r²SCAN+SOC run on Cu2SiO3 in Cmc2_1, free holes finished: thermoelectric power at 600 K and a carrier density of 1e+18 cm⁻³ = 774 uV/K, thermoelectric power at 600 K and a carrier density of 1e+19 cm⁻³ = 576 uV/K, thermoelectric power at 600 K and a carrier density of 1e+20 cm⁻³ = 381 uV/K, thermoelectric power at 600 K and a carrier density of 1e+21 cm⁻³ = 206 uV/K